Calculated properties

r2SCAN ΔSCF gives the (O(Se) + Cl(Se)) complex in 2H-WSe2 (P63/mmc, no. 194) (2H polytype, at the measured lattice, charge +1, atom: W with 1 O at 2.06 Å, 1 Cl at 2.49 Å and 4 Se at 2.52 Å, 2.1 Å from the defect) (remark: such values missed their lab check, which had only other elements) a W 4f core-level shift (CLS) referenced to the ideal bulk crystal of 0.94 eV, a W 4f initial-state CLS vs. defect-free bulk of 0.96 eV and a final-state relaxation contribution to the W 4f BE shift from the perfect-lattice value of -0.02 eV.